| Compound | Space group | Case | Theory | Result |
|---|---|---|---|---|
| Mg2AlBiO6 | R3 | -0.8% biaxial strain in the (0001) plane | MACE-MPA-0 (machine-learned potential) | energy difference ΔE with respect to the unstrained lattice 1.489 meV atom⁻¹; mean biaxial stress (tension positive) -2.712 GPa |
| Pb<sub>2</sub>ZrO<sub>2</sub>Se<sub>2</sub> | I4/mmm | +1% uniaxial strain along [110] | r²SCAN+SOC | m<sub>e</sub>* 0.34 m_0 |
| NiAs-type PtSn | - | - | PET-OMat-S (machine-learned potential) | stiffness matrix element C44 51.30 GPa; VRH Poisson's ratio 0.355; longitudinal wave velocity of the polycrystalline aggregate 3.716 km/s; isotropic aggregate V<sub>S</sub> 1.763 km/s; Debye characteristic temperature from elastic data 214.8 K |
| TaCr<sub>2</sub>B<sub>4</sub> | Immm | - | DFT-PBEsol | mean atomic volume 9 Å^3/atom |